Chromium at the aluminum position (CrAl) in α-Al2O3 [R-3c, no. 167] (charge -2, spin 5/2, about C3 symmetry, nucleus: O with 3 Al at 1.78 to 1.87 Å, 2.5 Å from the atom with the most spin, mean of 3 alike) was studied in r2SCAN on HSE06 geometries, where its e²qQ/h for ¹⁷O equals 2.93 MHz and its integrated spin magnetization in the atom's Voronoi volume equals 0.049 electrons.
Within HSE06-D3(BJ)//r2SCAN+rVV10, the reaction O-GaEt2* + O3 → O-GaEt(CH2CH2-OOOH)* (oxidant's insertion; following O-H* + GaEt3 → O-GaEt2* + C2H6; the grafted Ga is bonded to one O and one OH of the surface) on silanol-terminated SiO2(101) in the α-cristobalite structure, α_OH = 4.9 OH/nm² (single silanols only) (1.63 nm² surface cell) (remark: not checked against measurements) is found to have a reaction energy relative to the separated reactants of -2.27 eV and a reaction energy relative to the separated reactants, product at the best site found of -2.49 eV.
gaseous IrO(OH)2 (name: dihydroxooxoiridium) was studied in G0W0@ωB97X-D3(BJ)//ωB97X-D3(BJ) (remark: not checked against measurements), where its binding energy of occupied level 13 counted down from the HOMO, degenerate levels counted once equals 18.0 eV, its binding energy of occupied level 14 counted down from the HOMO, degenerate levels counted once equals 29.2 eV, its binding energy of occupied level 15 counted down from the HOMO, degenerate levels counted once equals 30.1 eV and its binding energy of occupied level 16 counted down from the HOMO, degenerate levels counted once equals 31.5 eV.
Within r2SCAN+rVV10 on rev-vdW-DF2 geometries, an ordered monolayer of the carboxylic acid C11H5F17O2 (R-COOH → RCOO* + ½ H2, R = 1H,1H,2H,2H-perfluorodecyl) on bare Ir(111) (2.62 molecules per nm², 1 per cell) (remark: this kind of calculation missed its lab check; such changes were mostly too negative) is found to have a Φ_coated − Φ_uncoated of -1.01 eV.
An O atom (bonded to 2 In, 1 Ga and 1 Zn; 3.46 Å from the defect) at an O vacancy holding two H (charge 0; as two H on metals; the missing O was bonded to 3 In and 1 Zn; nearest metals In at 2.0 Å, Zn at 2.1 Å, In at 2.2 Å, In at 2.3 Å and Zn at 3.6 Å) in amorphous In-Ga-Zn oxide (In:Ga:Zn = 2:1:2) was studied in HSE06 on r2SCAN geometries (remark: such values missed their lab check; a learned potential made the glass), where its ¹⁷O quadrupolar coupling constant C_Q equals -2.27 MHz.
Within LAK ΔSCF on r2SCAN geometries, the nearest metal to an H on metal at an O vacancy holding two H (charge 0) in amorphous In-Ga-Zn oxide (In:Ga:Zn = 5:1:6) (remark: not checked against measurements; a learned potential made the glass; some sites include a lasting rearrangement of the glass) is found to have a Zn 2p binding energy minus its mean value in the defect-free film (averaged over 6 Zn sites) of 0.09 eV, a Zn 2p binding energy minus its mean value in the defect-free film (minimum over 6 Zn sites) of -0.13 eV, a Zn 2p core-level binding energy shift relative to the Zn average in the defect-free film (maximum over 6 sites where the atom is Zn) of 0.37 eV, a 1-sigma scatter of the Zn 2p core-electron binding energy shift (ΔCEBE) across 6 sites where the atom concerned is zinc of 0.20 eV, a Zn 2p XPS binding energy shift from the zinc average of the defect-free film, mean of the 3 sites coordinated to 3 O and 1 H of 0.26 eV and a Zn 2p XPS binding energy shift from the zinc average of the defect-free film, mean of the 3 sites coordinated to 4 O and 1 H of -0.08 eV.
Within HISS, a missing gallium atom paired with fluorine at the oxygen position (VGa–FO) in β-Ga2O3 (Ga site: 4-fold O coordination, mean distance 1.84 Å, O site: 3-fold Ga coordination, mean distance 1.91 Å, net moment 2 μB (q = 0) and 1 μB (q = -1)) (remark: such values missed their lab check) is found to have a PL band width W(0 K) for electron capture by the 0 state of 0.65 eV.
A carbon self-interstitial paired with magnesium at the silicon position (C_{i}–Mg_{Si}) in 4H-CSi (k-type Si site, M = 1 μB (q = +1), M = 0 μB (q = 0), metastable structure at q = 0) was studied in r²SCAN (remark: it has rearranged away from the named sites; such barriers missed their lab check, and real ones can be far lower), where its classical thermal barrier for electron capture from the 1D configuration-coordinate model, starting charge state +1 equals 1.27 eV, its Marcus barrier height for electron trapping at the defect with charge +1 equals 0.44 eV and its Marcus activation energy for hole capture by the defect in charge state 0 equals 0.00 eV.
Within optB88-vdW//rev-vdW-DF2, the reaction AlH(CH3)2* → AlH(CH3)* + CH3* on Al/Ni-terminated NiAl(110) precovered with 3.0 Me-amd per nm² (1.64 nm² cell, Me-amd: N,N'-dimethylacetamidinate) (remark: the same calculation in rev-vdW-DF2 missed its lab check on clean surfaces' barriers; the barrier may be too high, as the path starts above the reactants' lowest state; the layer rearranges into a higher form than its reference, and a lower one may exist) is found to have an E_TS − E_IS, with the adsorbed reactant as initial state of 0.67 eV, an E_a,rev (from separately adsorbed products) of 0.99 eV and an E_TS relative to the gas-phase reactant of -0.23 eV.
An O atom (bonded to 2 In and 1 Ga; 2.99 Å from the defect) at interstitial H (charge -1; as a hydroxyl; nearest metals Ga at 2.3 Å, In at 2.5 Å, Ga at 2.5 Å, In at 2.6 Å and In at 2.9 Å) in amorphous In-Ga-Zn oxide (In:Ga:Zn = 3:2:1) was studied in r²SCAN (remark: not checked against measurements; a learned potential made the glass; metals trap two of the electrons, and in HSE06 such forms are almost never as stable as charge +1; includes a lasting rearrangement of the glass; without the cell's charged background, about 0.2 eV higher per unit of positive charge; with the core hole its sign may differ), where its O 1s binding energy shift without final-state effects, relative to the O average in the defect-free film equals -0.31 eV and its O 1s binding energy shift in the initial-state approximation, relative to the same atom without the defect equals -0.70 eV.
One Kr atom in non-crystalline MgAl2O4 (guest in the most stable position of one cell, its centre 1.63 Å from the nearest atom of the empty glass, nearest guest–host pair Kr–O at 2.63 Å) was studied in rev-vdW-DF2 on r2SCAN+rVV10 geometries (remark: not checked against measurements; a learned potential made the glass; bonds of the glass change), where its solution energy (relative to the free gas, negative if bound) equals 2.90 eV.
Within PBEsol, PtSi [Pnma, no. 62] (structure type MnP, lattice parameters b < a < c, [001] tensile test under uniaxial stress conditions) (remark: not checked against measurements; in r2SCAN the structure is unstable, or nearly so, even before it's strained; earlier instabilities weren't tested) is found to have an engineering strain corresponding to the ideal tensile strength of 13.8 %.
Within RPBE//rev-vdW-DF2, the reaction NH3* + Br* → NH2* + HBr* on Si/Ti-terminated C54-TiSi2(131) (axes a < b < c) (remark: not checked against measurements) is found to have a reaction energy at infinite separation of the adsorbed species of 1.86 eV.
The band of the antisymmetric Ru-O stretch of O bonded to four Ru (the lower in wavenumber of 2 such; one mode per cell) at the reacting site after the step RuCp2 → Ru(C5H5)* + C5H5* on ruthenium(0001) carrying a quarter monolayer of oxygen in hcp hollows, (2×2) (cell area 1.0 nm²) was studied in PBEsol (remark: such values missed their lab check in r2SCAN+rVV10; the product may have lower forms), where its harmonic wavenumber equals 397 cm⁻¹.
Within r2SCAN-D4//ωB97X-D3(BJ), the reaction of RuOF4 with H2O2 to form RuO(OOH)F3 and HF in the gas phase (remark: the same calculation in ωB97M-V missed its lab check on transition metals' reaction enthalpies) is found to have an enthalpy change of the reaction at 298 K of -76.8 kJ mol⁻¹.
gas-phase MoO2F2 + (CH3)3CNH2 ⟶ MoO2((CH3)3CNH)F + HF was studied in transition-state theory with Eckart tunneling on ωB97M-V//ωB97X-D3(BJ) (remark: this method missed its lab check on rates), where its decadic logarithm of the fraction of reactive collisions in the infinite-pressure limit at 100 °C equals -9.1, its decadic logarithm of the fraction of reactive collisions in the infinite-pressure limit at 200 °C equals -8.5, its decadic logarithm of the fraction of reactive collisions in the infinite-pressure limit at 300 °C equals -8.1 and its decadic logarithm of the fraction of reactive collisions in the infinite-pressure limit at 400 °C equals -7.8.
Within ωB97M-V//r2SCAN+rVV10, TaCl5 on fluorinated monoclinic ZrO2(-111) with 18.0 F/nm² (intact molecule, surface coverage 0.75 nm^-2) (remark: not checked against measurements; the surface is metastable, as it has a lower form; a bond of the surface opens) is found to have an energy of adsorption, negative when adsorption is favorable of -1.14 eV.
An O atom (bonded to 3 In; 3.09 Å from the defect) at interstitial H (charge -1; as a hydroxyl; nearest metals Ga at 2.4 Å, Ga at 2.6 Å, Ga at 2.6 Å, In at 2.7 Å and In at 3.4 Å) in amorphous In-Ga oxide (In:Ga = 1:1) was studied in r²SCAN (remark: not checked against measurements; a learned potential made the glass; metals trap two of the electrons, and in HSE06 such forms are almost never as stable as charge +1; without the cell's charged background, about 0.2 eV higher per unit of positive charge; with the core hole its sign may differ), where its O 1s binding energy shift without final-state effects, relative to the O average in the defect-free film equals -0.49 eV and its O 1s binding energy shift in the initial-state approximation, relative to the same atom without the defect equals -0.09 eV.
Sb in solid solution in NTa2 [P-31m, no. 162] (rich limits from the elemental reference phases or the onset of spontaneous vacancy formation, neglecting secondary compound phases) was studied in RPBE on r2SCAN geometries (remark: not checked against measurements), where its activation energy for interstitial diffusion at equilibrium under Ta-rich conditions, referenced to the most stable site equals 5.76 eV and its activation energy for interstitial diffusion at equilibrium under N-rich conditions, referenced to the most stable site equals 6.94 eV.
interstitial carbon under the surface of ferromagnetic nickel(111) (2.1 C atoms/nm², lowest-energy site within 2.15 Å below the surface) was studied in RPBE on rescaled rev-vdW-DF2 geometries (remark: the same calculation in rev-vdW-DF2 missed its lab check on pure metals), where its E_abs (C reference: CH4(g) − 2 H2(g), exothermic if < 0) equals 1.88 eV and its energy difference ΔE with respect to C at the surface adsorption site equals -0.47 eV.
the gas-phase reaction Al(CH3CH(CH3)O)(CH3)2 + SiH3OH → Al(CH3CH(CH3)O)(OSiH3)(CH3) + CH4 (second reactant: a molecular model of a lone silanol, in its smallest model; surface modeled: silica) was studied in ωB97X-D3(BJ), where its S(products) − S(reactants) at 298 K and 1 bar equals -49.8 J/(mol K).
the reaction Co(acac)2(g) + 4 SiH3Cl(g) → CoSi2(s) + 3/2 CH3CCC(CH3)O(g) + 2 SiCl2(g) + 5/2 CO(g) + 17/2 H2(g) (acac: acetylacetonate) was studied in r2SCAN+rVV10//rev-vdW-DF2 (remark: this method missed its lab check, putting depositions too far uphill), where its electronic contribution to the reaction energy equals 9.46 eV, its reaction free energy ΔG(T = 200 °C, p_i = 1 bar for each gas) equals 2.05 eV, its reaction free energy ΔG(T = 300 °C, p_i = 1 bar for each gas) equals 0.73 eV and its reaction free energy ΔG(T = 400 °C, p_i = 1 bar for each gas) equals -0.60 eV.
Tungsten on a lattice site (WGe) in diamond-cubic Ge (spin state with total moment 2 μB for defect charge 0 and 1 μB for defect charge -1) was studied in HSE06 (remark: the spin is unsure; such values missed their lab check), where its 0 K emission peak width (FWHM) for capture of a VBM hole by the -1 charge state equals 0.08 eV.
Within harmonic transition-state theory on optB88-vdW//rev-vdW-DF2, the elementary step TaCl5* → TaCl4* + Cl* on the Al termination of Al3Ta(110) at 17.9 nm⁻² Ta precoverage (surface cell area 1.4 nm²) (remark: the same calculation in rev-vdW-DF2 missed its lab check on clean surfaces' barriers; may be too fast, as any rise to the separated fragments isn't counted; further bonds break past the saddle) is found to have a reactive sticking coefficient at 300 °C (log10) of 0.0.
Within HSE06, an O vacancy plus added SH near the interface between amorphous Al2O3 and the amorphous InGaZnO4 beneath it (z = 0.6 Å into amorphous Al2O3, with z = 0 at interface 1) (remark: one site in one model; a lower structure may be missing; the passivant doesn't stay bonded at the defect; its depth differs with its charge; not checked against measurements) is found to have a BE relative to a free SH radical (positive = bound), charge state +2 initial and final of -0.78 eV.
Mercury at the magnesium position (HgMg) in MgO [Fm-3m, no. 225] (-1 charge state, total spin 1/2, nearly octahedral (O_h) symmetry) was studied in HSE06, where its net spin magnetization summed over all Hg sites equals 0.32 electrons, its net spin magnetization summed over all Mg sites equals 0.12 electrons and its net spin magnetization summed over all O sites equals 0.55 electrons.
Within r2SCAN with semicore states, an O atom (bonded to 1 In and 2 Ga at 1.85 to 2.18 Å) in amorphous phase of In-Ga-Zn-O with 2:3:1 cation stoichiometry (defect-free, melt-quenched sample 5) (remark: such values missed their lab check; a learned potential made the glass) is found to have a ¹⁷O quadrupolar coupling constant C_Q of 5.62 MHz.
Zinc at the copper position paired with chlorine at the oxygen position (ZnCu–ClO) in cuprite (Cu2O) (global-minimum configuration found for each charge state) was studied in HSE06 (remark: the supercell may bias an open shell's anisotropy; not checked against measurements), where its variation in defect formation energy with Fermi level at the top of the valence band, charge state +1, isotropic volume change of -1.5% equals 227 meV, its variation in defect formation energy with Fermi level at the top of the valence band, charge state +1, isotropic volume change of +1.5% equals -230 meV, its change in defect formation energy at -2% biaxial strain in the (001) plane, most favorable orientation, charge state +1, Fermi level at the VBM equals 43 meV, its change in defect formation energy at +2% biaxial strain in the (001) plane, most favorable orientation, charge state +1, Fermi level at the VBM equals -51 meV, its formation enthalpy change of the defect in charge state +1 with uniaxial loading along [110] to -1% strain, preferred orientation, Fermi energy at the valence-band edge equals 14 meV and its formation enthalpy change of the defect in charge state +1 with uniaxial loading along [110] to +1% strain, preferred orientation, Fermi energy at the valence-band edge equals -11 meV.
One impact of a neutral 50 eV Ar atom on adsorbate-free Cu(111) (θ_i = 30° from the normal, impact parameters b_1 = 0.53 Å and b_2 = 1.92 Å (both top-layer Cu), T_s = 0 K, at F_max on the projectile) was studied in RPBE on r2SCAN geometries (remark: not checked against measurements; one trajectory, not a mean), where its potential energy relative to the slab at rest and the projectile at infinity equals 29.64 eV.
an O vacancy near the interface of HfO2/SiO2 on Si(001) (interface 3 (2nd SiO2/HfO2) + 0.1 Å into a-HfO2, site bonded to 2 Hf plus 1 Si) was studied in HSE06 (remark: one site in one model; a lower structure may be missing; this method missed its lab check), where its U_eff (q = +1) equals -2.08 eV.
Within LAK on r2SCAN geometries, a Zn atom (bonded to 3 O and 1 H; to 5 O without the defect; 1.68 Å from the defect) at an O vacancy holding two H (charge 0; as two H on metals; the missing O was bonded to 1 Ga and 3 Zn; nearest metals Ga at 1.6 Å, Zn at 2.1 Å, Zn at 2.2 Å, Zn at 3.0 Å and Zn at 3.5 Å) in non-crystalline Ga-Zn oxide of metal composition Ga:Zn = 1:5 (remark: such values missed their lab check; a learned potential made the glass; includes a lasting rearrangement of the glass) is found to have a zinc-67 quadrupolar coupling C_Q of -23.7 MHz.
Si-Si bond oxidation in an aqueous medium with HO2⁻ as the oxidant (silicon represented by a SiF3-SiH(SiH3)2 cluster) (stepwise oxidation mechanism, 3 additional explicit waters, etchant concentration 1 mol/L) was studied in PBE0-D3(BJ)/SMD//B3LYP-D4 (remark: this method missed its lab check; no saddle was found, so a constrained structure stands in for it), where its first transition-state free energy referenced to the reactants at infinite separation (silicon–oxygen bond formation, 25 °C) equals 25.5 kJ mol⁻¹.